Calculated properties

r²SCAN ΔSCF predicts that an O atom (neighbours Ga at 1.82 Å (which has 4 O), In at 2.14 Å (6 O), In at 2.22 Å (5 O), In at 2.62 Å (5 O); 2.41 Å from the defect) at an O vacancy holding one H (charge +1; as H on metal; the missing O was bonded to 2 In and 1 Ga; nearest metals Ga at 1.8 Å, In at 2.0 Å, In at 2.4 Å, Zn at 3.2 Å and Zn at 3.3 Å) in a-InGaZnO4 cooled at a rate of 3 × 10¹² K/s (remark: not checked against measurements; a learned potential made the glass; without the cell's charged background, about 0.2 eV higher per unit of positive charge) has an O 1s BE shift vs. mean O BE of the defect-free film of 0.36 eV.